Computed values

1. 1L-WS₂/1L-GeH: r2SCAN+rVV10 with HSE06 band edges conduction band lineup (WS₂ measured from GeH) -0.655 eV
2. tetragonal CoF₂(101) on a trigonal Mg₃Sb₂(01-11) substrate, fit 4: r2SCAN+rVV10 with HSE06 band edges valence band lineup (CoF₂ measured from Mg₃Sb₂) -3.13 eV, conduction band lineup (CoF₂ measured from Mg₃Sb₂) 1.32 eV
3. monoclinic Zn₃Mo₂O₉(001) on a tetragonal CuInS₂(101) substrate: r2SCAN+rVV10 work of separation per unit area 0.597 J/m2, shortest interfacial contact distance 2.12 angstrom, interface dipole 0.474 eV
4. Fm-3m BaSe(100) on R-3m NaLuS2(0001): r2SCAN+rVV10 work of separation per unit area 0.400 J/m2, shortest interfacial contact distance 2.79 angstrom, interface dipole 1.25 eV
5. SiC(110) [F-43m] on a trigonal CaMg₂N₂(0001) substrate: r2SCAN+rVV10 work of separation per unit area 2.20 J/m2, shortest interfacial contact distance 1.79 angstrom, interface dipole 3.09 eV
6. P21/m ZrSe3(101) on P21/c Ba2Bi2O5(100): r2SCAN+rVV10 work of separation per unit area 0.447 J/m2, shortest interfacial contact distance 1.90 angstrom, interface dipole 1.71 eV
7. 4H-SiC with an a-Ta₀.₈Hf₀.₂O₂.₄ overlayer: r2SCAN with hybrid band edges (remark: a learned potential made the glass; this method failed a lab check: barrier for electrons) electron injection barrier 0.452 eV
8. cubic MgO(100) on a tetragonal AlInAs₂(001) [zincblende (100)] substrate: r2SCAN+rVV10 with HSE06 band edges valence band lineup (MgO measured from AlInAs₂) -2.67 eV, conduction band lineup (MgO measured from AlInAs₂) 2.63 eV
9. K(110) on HfO2(100) (polar orthorhombic hafnia structure): r2SCAN+rVV10 (remark: this method failed a lab check: a work of adhesion's change between two substrates) interface separation energy 0.630 J/m2, work of adhesion (lesser of the work of separation and twice the metal surface energy) 0.265 J/m2, θ_c 0 degrees
10. monoclinic Co₂Al₉(001) on a cubic TiN(100) substrate: r2SCAN+rVV10 work of separation per unit area 1.76 J/m2, shortest interfacial contact distance 1.91 angstrom, contact potential difference (CPD) 1.68 eV
11. cubic Nb(110) on orthorhombic LaYO₃(100): r2SCAN+rVV10 with HSE06 band edges (remark: this method failed a lab check: a barrier's change between two metals on one substrate) Schottky barrier Φ_n 2.32 eV, Schottky barrier Φ_p 4.03 eV
12. orthorhombic NiSi(011) on a rhombohedral As(0001) substrate: r2SCAN+rVV10 work of separation per unit area 1.05 J/m2, shortest interfacial contact distance 2.28 angstrom, contact potential difference (CPD) 0.342 eV
13. TiN(001) on KBr(001) (rock salt structure): r2SCAN+rVV10 with HSE06 band edges Schottky barrier Φ_n 1.38 eV
14. MoSSe monolayer (S side down)/Ti₂CCl₂ interface: r2SCAN+rVV10 work per unit area to rigidly separate the interface 0.308 J/m2, equilibrium interlayer distance d_eq 3.16 angstrom, work function Φ of the contact 4.62 eV, change in vacuum level upon adsorption of the 2D material -0.579 eV
15. trigonal La₂O₃(0001) on a hexagonal BN(0001) substrate: r2SCAN+rVV10 with HSE06 band edges valence band lineup (La₂O₃ measured from BN) 0.313 eV, conduction band lineup (La₂O₃ measured from BN) 0.0698 eV
16. P63/mcm Ti5Si3(10-11) on P4/mmm Ca3BN3(100): r2SCAN+rVV10 shortest interfacial contact distance 1.86 angstrom, interface dipole 2.68 eV
17. Pnma LaScO3(100) on Immm Na2PtO2(001): r2SCAN+rVV10 work of separation per unit area 0.916 J/m2, shortest interfacial contact distance 2.23 angstrom, interface dipole 1.20 eV
18. cubic YPt₂(111) on trigonal AlPO₄(0001): r2SCAN+rVV10 with HSE06 band edges (remark: this method failed a lab check: a barrier's change between two metals on one substrate) Schottky barrier Φ_n 2.64 eV, Schottky barrier Φ_p 5.20 eV
19. 1L-MoTeS/1L-WSi₂N₄: HSE06 with r2SCAN's spin-orbit shift computed band gap E_g of WSi₂N₄ 2.73 eV, computed band gap E_g of MoTeS 1.49 eV
20. cubic CaO(100) on a cubic BAs(100) substrate: r2SCAN+rVV10 with HSE06 band edges valence band lineup (CaO measured from BAs) -3.42 eV, conduction band lineup (CaO measured from BAs) 0.136 eV
21. Ta3In on amorphous HfO2: r2SCAN (remark: a learned potential made the glass) Φ_m of the separated electrode 4.10 eV, unrelaxed W_ad 1.31 J/m2
22. hexagonal Nd(0001) on a W(110) [Im-3m] substrate: r2SCAN+rVV10 work of separation per unit area 3.27 J/m2, shortest interfacial contact distance 2.91 angstrom, contact potential difference (CPD) -1.60 eV
23. GeSe monolayer/Cu₃Au(111) interface: r2SCAN+rVV10 work per unit area to rigidly separate the interface 1.07 J/m2, equilibrium interlayer distance d_eq 2.56 angstrom, work function Φ of the contact 5.07 eV, change in vacuum level upon adsorption of the 2D material -0.539 eV
24. hexagonal MoS₂(0001) on an orthorhombic SrZnO₂(100) substrate: r2SCAN+rVV10 work of separation per unit area 0.406 J/m2, shortest interfacial contact distance 2.46 angstrom, interface dipole 0.702 eV